Calculations on neutral V(Zn) in CuRh2Sc4Zn [R-3m] (32-atom simulation cell, with respect to the elemental phases) with LDA (remark: doubtful: it includes the strain energy of another functional's geometry) yield a defect formation energy of 1.21 eV.
Calculations on a neutral As-on-S antisite (site 2 of 2) in La8As3PS4 [R-3m] (32-atom cell, from the pure elements) with r2SCAN yield a defect formation energy of 1.23 eV.
Calculations on neutral O(i) in CsCl-type ZnZr (in the zirconium-rich limit, using a cell of 32 atoms) with r2SCAN yield a defect formation energy of -3.88 eV.
Calculations on neutral V(Cl) (site 1 of 3) in Cl4Ta [C2/m] (in the chlorine-rich limit, using a cell of 40 atoms) with rVV10 yield a defect formation energy of 4.13 eV.
With r2SCAN, we obtain for neutral Ta(Si) in GeSiTa2 [Pmm2] (32-atom simulation cell, with respect to the elemental phases) a defect formation energy of 0.76 eV.
Calculations on a neutral C vacancy (next to 3 Hf and 3 Nb) in Hf2Nb2C3 [P-1] (35-atom cell, from the pure elements) with PBEsol yield a defect formation energy of 2.61 eV.
With TM, we obtain for neutral Zn(Mo) in MoRh2Zn [P4/mmm] (32-atom simulation cell, with respect to the elemental phases) (remark: doubtful: it includes the strain energy of another functional's geometry) a defect formation energy of 0.24 eV.
With PBEsol, we obtain for a neutral Sc-on-Ba antisite in Ba2ScHfO6 [Fm-3m] (30-atom cell, from the pure elements) a defect formation energy of -1.69 eV.